* CdGa₄As₄S [R3m, #160], (11-20) face, 6.0 Å film: PET-OMat-S (machine-learned potential) specific surface energy 0.53 J/m²
* In5P2AsSb2 [R3m], (11-20) surface, 4.4 Å film: r2SCAN meta-GGA specific surface energy 0.40 J/m²
* MnTe [P6₃/mmc, #194], (11-20) face, 6.2 Å film: DFT (PBEsol) (remark: not the ground state) specific surface energy 0.65 J/m²
* CaCl₂ [Fm-3m, #225], (1 1 0) face, 11.7 Å film: r2SCAN+D3(BJ) (remark: doubtful: it includes the strain energy of another functional's geometry) specific surface energy 0.42 J/m²
* Pr₂O₃ [P-3m1, #164], (0001) face, 5.9 Å film: r2SCAN meta-GGA (remark: doubtful) specific surface energy 0.78 J/m²
* WMo₄ [I4/m, #87], (1 1 0) face, 14.8 Å film: r2SCAN meta-GGA (remark: doubtful: it includes the strain energy of another functional's geometry) specific surface energy 3.34 J/m²
* γ-AlH₃, (0 1 0) face, 11.0 Å film: SevenNet-0+D3(BJ) (machine-learned potential) specific surface energy 0.56 J/m²
* ZrNbC₂ [R-3m, #166], (11-20) face, 8.1 Å film: SevenNet-l3i5 (machine-learned potential) specific surface energy 2.67 J/m²
* 3C-Ag, (1 1 1) face, 16.8 Å film: PET-OMat-S (machine-learned potential) specific surface energy 0.69 J/m²; vs experimental value: Ag (Fm-3m): mean surface energy 1.14 J/m² (crystal-vapor)
* LaIrSi3 [I4mm], (100) surface, 6.4 Å film: DFT (PBE) specific surface energy 1.22 J/m²
* MoGeSi [I4mm, #107], (1 1 0) face, 4.6 Å film: PET-OMat-S (machine-learned potential) specific surface energy 1.66 J/m²
* 2H-InAs, (10-10) face, 3.7 Å film: PET-OMAD-S (machine-learned potential) specific surface energy 0.43 J/m²; vs experimental value: InAs (F-43m): surface energy 0.43 J/m² (single crystal, (110) face, indentation)
* MgHgS₂ [R3m, #160], (11-20) face, 6.1 Å film: DFT-LDA specific surface energy 0.55 J/m²
* zinc-blende InP [F-43m, #216], (1 1 0) face, 10.5 Å film: revPBE (remark: doubtful: it includes the strain energy of another functional's geometry) specific surface energy 0.50 J/m²; vs experimental value: surface energy 0.86 J/m² ((110) face, fracture surface energy)
* B₃PAsSb [P3m1, #156], (11-20) face, 5.1 Å film: PET-MAD-S 1.6 (machine-learned potential) specific surface energy 1.38 J/m²
* orthorhombic tridymite (SiO₂) [C222₁, #20], (1 1 0) face, 13.1 Å film: SevenNet-0 (machine-learned potential) specific surface energy 1.62 J/m²; vs experimental value: SiO2 (amorphous): mean surface energy 0.259 J/m² (296 K, heat of solution)